Calculated properties

Crystal & System & Method & Remark & Molar entropy of sublimation at T = 298 K and p = 1 bar [J/(mol K)] \\
\hline
sublimation Ga3(NMe2)3H6(s) → Ga3(NMe2)3H6(g) & molecular crystal, sp. gr. P21/c, Z(primitive) = 4 & rev-vdW-DF2 & this method missed its lab check on differences between like compounds; probably too high, as the crystal has no thermal expansion or disorder & 185 \\